Simulation summary

one In atom on free-standing pristine graphene, at 2% biaxial tension, where it lands
functional: r²SCAN+rVV10
remark: this method missed its lab check
atom–sheet distance, measured from the sheet's mid-plane: 2.39 Å

bare Rh(111) surface, band of the symmetric C-H stretch of CH2 bonded to C and Rh (mixed with the antisymmetric C-H stretch of CH3 bonded to C; symmetric C-H stretch of CH3 bonded to C; one mode per cell) at the reacting site after the step ZnEt2 → ZnEt* + Et*, lateral cell size 1.0 nm²
functional: rev-vdW-DF2
remark: such values missed their lab check in r2SCAN+rVV10; the product may have lower forms
wave number (harmonic): 2906 cm^-1

a-Ga-Zn-O (cation ratio Ga:Zn = 1:2), O atom (bonded to 1 Ga and 3 Zn; 3.89 Å from the defect) at an O vacancy (charge 0; the missing O was bonded to 2 Ga and 1 Zn; nearest metals Zn at 1.5 Å, Ga at 1.9 Å, Ga at 2.4 Å, Zn at 3.2 Å and Zn at 3.4 Å)
functional: HSE06 on r²SCAN geometries
remark: such values missed their lab check; a learned potential made the glass; the sign means little, as η is near 1
¹⁷O quadrupolar coupling constant C_Q: -2.07 MHz

magnesium oxide, Na–Ga complex (Na_Mg–Ga_Mg), charge -1, spin 1/2, about C2v symmetry, nucleus: Mg with 6 O at 2.07 to 2.14 Å, 4.15 Å from the atom with the most spin, mean of 2 alike
functional: DD-PBE0 on HSE06 geometries
remark: this charge is never the stable one
²⁵Mg nuclear quadrupole coupling constant: -1.67 MHz
Voronoi spin population of the atom: 0.009 electrons

gallium arsenide, interstitial Au atom, defects of charge +1 at 1 × 10²⁰ cm⁻³, no scattering by free electrons or holes
functional: HSE06 (partly with r²SCAN force constants) + T-matrix and Boltzmann transport
remark: the same calculation in r2SCAN missed its lab check on dopants that give free carriers; the defect's scattering is probably a little low; rough, as an atom is too loosely held to be harmonic
mean inverse phonon lifetime at 0.5 THz from defect-induced force-constant changes alone: 0.071 ns⁻¹
mean inverse phonon lifetime at 1 THz from defect-induced force-constant changes alone: 1.7 ns⁻¹
mean inverse phonon lifetime at 1.5 THz from defect-induced force-constant changes alone: 39 ns⁻¹
mean inverse phonon lifetime at 2 THz from defect-induced force-constant changes alone: 80 ns⁻¹
mean inverse phonon lifetime at 3 THz from defect-induced force-constant changes alone: 78 ns⁻¹
mean inverse phonon lifetime at 4 THz from defect-induced force-constant changes alone: 82 ns⁻¹

oxidation of the Si–Ge bond in Si(GeH3)2(OH)-GeH3 (a cluster model of SiGe) by aqueous H2O2 in the presence of HCl, microsolvated by 3 additional waters, 1 M etchant with its components preassociated, oxidation via a stepwise route
functional: ωB97M-V/SMD//B3LYP-D4
remark: this method missed its lab check
Gibbs free energy of the reactant complex relative to the separated reactants at 25 °C: 20.8 kJ mol⁻¹
free energy of the adduct intermediate relative to the isolated reactants at 25 °C: 50.2 kJ mol⁻¹
Gibbs free energy of the product complex relative to the separated reactants at 25 °C: -444.6 kJ mol⁻¹

aluminum nitride, vacancy–Ga complex (V_N–Ga_Al), N↑ − N↓ equivalent to 1 μB at q = +2 and 0 μB at q = +1
functional: DD-r²SCAN
offset ΔQ of the potential energy curve minima for charge states +2 and +1: 3.15 amu^½ Å
max. atomic displacement, +2/+1: 0.41 Å

gaseous SiF3(NH3), name: amminetrifluorosilicon
functional: binary-encounter-Bethe (BEB) theory on G0W0 levels//ωB97X-D3(BJ)
remark: not checked against measurements
electron-impact ionization rate constant (Maxwellian EEDF, Te = 2 eV): 1.8e-16 m³/s
electron-impact ionization rate constant (Maxwellian EEDF, Te = 3 eV): 1.3e-15 m³/s
electron-impact ionization rate constant (Maxwellian EEDF, Te = 5 eV): 8.3e-15 m³/s
electron-impact ionization rate constant (Maxwellian EEDF, Te = 10 eV): 4.9e-14 m³/s

beta-gallium oxide, O–Hf complex (O_i–Hf_Ga), charge +1, on the Ga site with 6 O at 1.94 to 2.07 Å and the O site with 3 Ga at 1.84 to 1.94 Å, atom: Hf with 7 O at 2.03 to 2.18 Å, part of the defect
functional: DFT-r2SCAN
ground-state partial charge on hafnium from Bader analysis: 2.65 e

gas-phase ligand-exchange reaction RuO(CH3)2F2 + Al(CH3)3 → RuO(CH3)3F + Al(CH3)2F
functional: CCSD(T)//ωB97X-D3(BJ)
remark: not checked against measurements
reaction enthalpy ΔHr (298 K): -175.7 kJ mol⁻¹

a-In-Ga-O (cation ratio In:Ga = 2:1), O atom (neighbours Ga at 1.84 Å (which has 4 O), In at 2.18 Å (6 O), In at 2.26 Å (5 O); 2.58 Å from the defect) at interstitial H (charge -1; as H on metal; nearest metals Ga at 1.6 Å, In at 2.5 Å, In at 2.8 Å, In at 3.0 Å and Ga at 3.2 Å)
functional: LAK on r²SCAN geometries
remark: such values missed their lab check; a learned potential made the glass; usually not the lowest form at this charge
¹⁷O quadrupolar coupling constant C_Q: 3.95 MHz
quadrupolar asymmetry parameter ηQ: 0.27

zinc-blende ZnS, Sc at the Zn position, N↑ − N↓ equivalent to 0 μB at q = +1 and 1 μB at q = 0
functional: DD-r²SCAN
remark: such barriers missed their lab check, and real ones can be far lower
classical barrier to electron trapping by the defect in charge state +1, from configuration-coordinate curves: 0.08 eV
Marcus electron-capture barrier, q = +1: 0.07 eV

Hf(NH3)F2* → Hf(NH2)F2* + H* on Hf/N-terminated HfN(100)
functional: rev-vdW-DF2
remark: this method missed its lab check; the barrier may be too low, as DFT didn't follow the whole path
activation barrier relative to the adsorbed reactant: 0.58 eV

isolated Sn adatom at the A-type step (square microfacet) of Ti(0001)
functional: DFT-PBEsol
nearest-neighbor Ti distance at the step foot: 2.80 Å
magnitude of the Hirshfeld spin moment at the step's foot: 0.01 Bohr magnetons

silicon at the [1-10] tilt Σ3 (111) symmetric coincidence-site-lattice grain boundary in BCC Ta, Ta substitutional site, 2.5 Å off the boundary plane, 1 solute/0.76 nm²
functional: DFT-r2SCAN
remark: this method missed its lab check
solute segregation energy, referenced to a substitutional site in bulk Ta (negative values favour segregation): -1.12 eV

the reaction Si2H6* + F* → SiH3SiH2* + HF* on Ru/Si-terminated CsCl-type RuSi(110) precovered with 12.3 F per nm², 0.97 nm² cell
functional: r²SCAN+rVV10//rev-vdW-DF2
remark: the same calculation in rev-vdW-DF2 missed its lab check on clean surfaces' barriers; the surface itself rearranges; the layer rearranges into a lower form than its reference; an adsorbed state may be short-lived; it may split as it lands; the layer has a lower arrangement that the search missed; may include a further rebuilding of the surface; only an estimate, as no saddle converged
E_act vs. separately adsorbed reactants: 1.04 eV